Computed values

Compound; Case; Functional; Remark; Result
gaseous RhF; name: rhodium monofluoride; G0W0@ωB97X-D3(BJ)//ωB97X-D3(BJ); not checked against measurements; "IE of occupied level 7, numbered from the top with degenerate levels merged 12.1 eV; IE of occupied level 8, numbered from the top with degenerate levels merged 12.7 eV; IE of occupied level 9, numbered from the top with degenerate levels merged 13.1 eV; IE of occupied level 10, numbered from the top with degenerate levels merged 14.1 eV; IE of occupied level 11, numbered from the top with degenerate levels merged 33.2 eV"
W(110)/a-Al₂O₃/W(110) stack with 6.2 extra O atoms per nm²; "W atom (bonded to 2 O at 2.06 to 2.14 Å, 1 N at 2.13 Å and 6 W at 2.69 to 3.24 Å; bonded to the added N; in the electrode's outer plane) at N on O's site (1.2 Å outside the electrode's outer plane) in a stack"; LAK ΔSCF on r2SCAN geometries; "atoms' shifts narrowly missed their lab check; one small model of the interface; the stack has a lower, rebuilt form"; XPS binding-energy shift of W 4f from the same atom's defect-free value -0.08 eV
lone tungsten adatom on a pseudomorphic Ir monolayer film on Cu(111); -; transition-state theory on PBEsol; "not checked against measurements; the adatom is metastable, as it's lower once it enters or rearranges the surface; the adatom is partly embedded, or the surface buckles under it; the added element's arrangement is assumed; the prefactor is assumed, and may be tenfold off"; "hopping rate per path in the easiest direction at 25 °C 380000 s⁻¹; hopping rate per path in the easiest direction at 100 °C 1.3e+07 s⁻¹; hopping rate per path in the easiest direction at 250 °C 8.4e+08 s⁻¹; hopping rate per path in the easiest direction at 400 °C 8.9e+09 s⁻¹"
dicobalt hexacarbonyl tert-butylacetylene adsorbed on hydroxylated rutile SnO2(110), with 4.7 terminal OH and 4.7 bridging OH per nm²; coverage 0.78 per nm², intact; RPBE-D3//r2SCAN+rVV10; "not checked against measurements; depends on the slab's thickness"; adsorption energy (negative if bound) -0.83 eV